CaNiGe2 (Cmcm) | r²SCAN | ρ(300 K) for 8 nm × 8 nm wire (r2SCAN, SOC-corrected where applicable): 28.0 micro-ohm cm | r2SCAN Drude scattering time τ of electrons at 300 K, including any SOC correction: 9.4 fs | r2SCAN Ziman electron-phonon resistivity at 77 K, SOC-corrected where applicable: 3.80 micro-ohm cm | bare plasma frequency from the r2SCAN functional, after any correction for spin-orbit effects: 4.88 eV | relative increase in electron-phonon resistivity with temperature at 300 K in r²SCAN (spin-orbit correction included, if any): 0.356 % per K | resistivity anisotropy ρ_max/ρ_min (r2SCAN, with any spin-orbit correction): 2.06
rhombohedral W7Mo (R-3m) | r2SCAN, with independent particles | imaginary part of the film's refractive index at 193 nm: 3.63 | film refractive index at 193 nm: 1.40 | absorber thickness for OD = 3 at λ = 193 nm: 29 nm
monoclinic Bi3InSe6 (P2_1/m) | r2SCAN+rVV10 | magnetic moment per atom: 0.00 μB per atom
rhombohedral CaGeTe2 (R-3m) | r²SCAN | mean atomic volume: 29.9 Å³/atom
cubic Ag2Si (Fm-3m) | r²SCAN | shear modulus: 30 GPa | Young's modulus (Y): 82 GPa
monoclinic Li4CoTeO6 (C2), (10-1) facet | r²SCAN | surface energy: 0.83 J m-2
monoclinic Ag2HgGeTeS3 (Cm) | r²SCAN | r2SCAN λep at a hole doping of 0.05 h⁺/atom: 0.194 | r2SCAN ωln for hole doping of 0.05 per atom: 9.0 meV | r2SCAN-based critical temperature for superconductivity in anisotropic theory under p-type doping of 0.05 holes per atom: 0.0 K | superconducting critical temperature Tc at a hole concentration of 0.05 per atom in r2SCAN: 0.0 K
Ho2W2C3 (C2/m), (10-1) surface | r²SCAN | electron work function: 3.45 eV